Calculated properties

* tetragonal ZnIn$_{2}$GeAs$_{4}$ (space group #121), in the ZnIn$_{2}$SnAs$_{4}$ lattice: GGA-PBEsol average nearest-neighbor distance 2.546 Å, mean distance between the germanium site and the 4 closest atoms 2.503 Å
* monoclinic GaBN$_{2}$ (space group #12), in the AlBN$_{2}$ lattice: r2SCAN+rVV10 average nearest-neighbor distance 1.527 Å, mean distance between the gallium site and the 3 closest atoms 1.786 Å
* tetragonal ZrNi$_{4}$Au$_{4}$ (space group #139), in the ZrPd$_{4}$Au$_{4}$ lattice: r²SCAN average nearest-neighbor distance 2.766 Å, mean distance between the nickel site and the 12 closest atoms 2.847 Å
* ordered In$_{0.75}$Ga$_{0.25}$Te, free-standing 2D crystal, ε$_{xx}$ = +1.5%, other strain components zero, x ∥ shortest lattice vector: r²SCAN average nearest-neighbor distance 2.741 Å, geometric thickness (center to center of the outermost atoms) 5.499 Å, minimum first-shell coordination distance d$_{min}$ of Ga 2.638 Å, longest Ga bond length in the first coordination shell 2.737 Å
* cubic ScCd$_{2}$Zn (space group #225), in the ScAu$_{2}$Zn lattice: GGA-PBEsol average nearest-neighbor distance 2.804 Å, mean distance between the cadmium site and the 8 closest atoms 2.804 Å
* monoclinic Sn$_{3}$Si$_{3}$C$_{4}$Ge$_{2}$ (space group #8), (001) biaxial strain, ε$_{∥}$ = +1.6%, ε$_{⊥}$ = 0: r²SCAN average nearest-neighbor distance 2.074 Å, minimum first-shell coordination distance d$_{min}$ of C 1.843 Å, longest C bond length in the first coordination shell 2.405 Å
* tetragonal TiPdAu (space group #107), ε = -3% along [110], all other strain components zero: r²SCAN average nearest-neighbor distance 2.668 Å, minimum first-shell coordination distance d$_{min}$ of Pd 2.647 Å, longest Pd bond length in the first coordination shell 2.954 Å
* rhombohedral Hg$_{2}$Mg$_{3}$S$_{4}$Se (space group #160), in the Pb$_{2}$Mg$_{3}$S$_{4}$Se lattice: r²SCAN average nearest-neighbor distance 2.594 Å, mean distance between the mercury site and the 4 closest atoms 2.675 Å
* FeCo2Ni2 (space group R3m), +1.5% biaxial strain in the (0001) plane, other dimensions held: GGA-PBEsol average nearest-neighbor distance 2.473 Å, minimum first-shell coordination distance d$_{min}$ of Fe 2.487 Å, longest Fe bond length in the first coordination shell 2.514 Å
* tetragonal ScSbS (space group #129), ε = +4.5% along [001], all other strain components zero: r²SCAN average nearest-neighbor distance 2.675 Å, minimum first-shell coordination distance d$_{min}$ of Sc 2.601 Å, longest Sc bond length in the first coordination shell 3.374 Å
* orthorhombic Pt$_{5}$Cu$_{7}$ (space group #65), in the Ni$_{5}$Cu$_{7}$ lattice: GGA-PBEsol average nearest-neighbor distance 2.395 Å, mean distance between the platinum site and the 12 closest atoms 2.514 Å
* orthorhombic MnV$_{2}$B$_{4}$ (space group #71), in the MnFe$_{2}$B$_{4}$ lattice: GGA-PBEsol average nearest-neighbor distance 1.877 Å, mean distance between the vanadium site and the 7 closest atoms 2.149 Å
* rhombohedral PtTe (space group #166), +2.25% [11$\bar{2}$0]/[1$\bar{1}$00] shear strain: r2SCAN+D3(BJ) average nearest-neighbor distance 2.594 Å, minimum first-shell coordination distance d$_{min}$ of Te 2.594 Å, longest Te bond length in the first coordination shell 2.599 Å
* tetragonal Ti$_{2}$Cu$_{2}$WRu$_{3}$ (space group #99), in the Ta$_{2}$Ti$_{2}$WRu$_{3}$ lattice: r²SCAN average nearest-neighbor distance 2.632 Å, mean radius of the first coordination shell around the copper site 2.803 Å
* trigonal Ti$_{3}$Ru$_{4}$Ir$_{2}$Al$_{3}$ (space group #164), in the Ti$_{3}$Ru$_{4}$Ni$_{2}$Al$_{3}$ lattice: GGA-PBEsol average nearest-neighbor distance 2.552 Å, mean distance between the iridium site and the 8 closest atoms 2.602 Å
* Au2Pd4Sn3 (space group P-1), on the lattice of Au2Ag4Sn3: GGA-PBEsol average nearest-neighbor distance 2.773 Å, mean radius of the first coordination shell around the palladium site 2.986 Å
* orthorhombic Na$_{2}$FeSnS$_{4}$ (space group #42), in the Ag$_{2}$FeSnS$_{4}$ lattice: GGA-PBEsol average nearest-neighbor distance 2.321 Å, mean distance between the sodium site and the 4 closest atoms 2.543 Å
* PtOF3 (space group C2/m), on the lattice of NiOF3: rVV10 average nearest-neighbor distance 1.840 Å, mean distance between the platinum site and the 6 closest atoms 2.135 Å
* tetragonal UCoGa$_{5}$ (space group #123), ε = +3% along [001], all other strain components zero: r²SCAN average nearest-neighbor distance 2.614 Å, minimum first-shell coordination distance d$_{min}$ of Co 2.472 Å, longest Co bond length in the first coordination shell 2.472 Å
* orthorhombic Nb$_{5}$Pb (space group #65), +1.2% [001]/[100] shear strain: r²SCAN average nearest-neighbor distance 2.839 Å, minimum first-shell coordination distance d$_{min}$ of Pb 2.903 Å, longest Pb bond length in the first coordination shell 3.497 Å
* Hf4Te3Se5 (space group Pm), on the lattice of Pt4Te3Se5: r²SCAN average nearest-neighbor distance 2.623 Å, mean distance between the hafnium site and the 6 closest atoms 2.654 Å
* trigonal Pb$_{2}$VMo$_{2}$Se$_{10}$ (space group #164), in the Sn$_{2}$VMo$_{2}$Se$_{10}$ lattice: rVV10 average nearest-neighbor distance 2.706 Å, mean distance between the lead site and the 6 closest atoms 3.000 Å
* orthorhombic Ti$_{5}$CrMn$_{6}$ (space group #71), ε = +3% along [010], all other strain components zero: r²SCAN average nearest-neighbor distance 2.515 Å, minimum first-shell coordination distance d$_{min}$ of Ti 2.513 Å, longest Ti bond length in the first coordination shell 3.023 Å
* tetragonal LiZn$_{2}$ScO$_{4}$ (space group #121), in the LiZn$_{2}$GaO$_{4}$ lattice: GGA-PBEsol average nearest-neighbor distance 1.932 Å, mean distance between the scandium site and the 4 closest atoms 1.965 Å
* monoclinic Ba$_{2}$ScMoO$_{6}$ (space group #12), in the Ca$_{2}$ScMoO$_{6}$ lattice: GGA-PBEsol average nearest-neighbor distance 2.082 Å, mean distance between the barium site and the 5 closest atoms 2.755 Å
* trigonal TaTi$_{2}$S$_{4}$Se$_{2}$ (space group #156), in the TaHf$_{2}$S$_{4}$Se$_{2}$ lattice: rev-vdW-DF2 average nearest-neighbor distance 2.536 Å, mean distance between the titanium site and the 6 closest atoms 2.494 Å
* Ru3Ir2Ni2 (space group R-3m), +2% biaxial strain in the (10-10) plane, other dimensions held: r²SCAN average nearest-neighbor distance 2.628 Å, minimum first-shell coordination distance d$_{min}$ of Ni 2.615 Å, longest Ni bond length in the first coordination shell 2.715 Å
* A15 V$_{3}$Ge (space group #223), +2.25% [001]/[110] shear strain: r²SCAN average nearest-neighbor distance 2.438 Å, minimum first-shell coordination distance d$_{min}$ of Ge 2.647 Å, longest Ge bond length in the first coordination shell 2.649 Å
* monoclinic strontium pyrotantalate (space group #12), in the Sr$_{2}$Bi$_{2}$O$_{7}$ lattice: r²SCAN average nearest-neighbor distance 1.996 Å, mean distance between the tantalum site and the 4 closest atoms 1.885 Å
* rhombohedral barium bismuthate, +3.6% [0001]/[11$\bar{2}$0] shear strain: HSE (remark: doubtful: the cells may differ in a second way, such as a distortion that only some of them made, so their differences needn't come from the stated change) average nearest-neighbor distance 2.249 Å, minimum first-shell coordination distance d$_{min}$ of Ba 2.716 Å, longest Ba bond length in the first coordination shell 2.808 Å
* tetragonal Zn$_{2}$Cd$_{2}$SSe$_{3}$ (space group #113), in the Mg$_{2}$Zn$_{2}$SSe$_{3}$ lattice: HSE average nearest-neighbor distance 2.435 Å, mean distance between the cadmium site and the 4 closest atoms 2.568 Å
* cubic niobium monoxide (space group #221), ε = +1.5% along [111], all other strain components zero: r²SCAN average nearest-neighbor distance 2.119 Å, minimum first-shell coordination distance d$_{min}$ of O 2.119 Å, longest O bond length in the first coordination shell 2.119 Å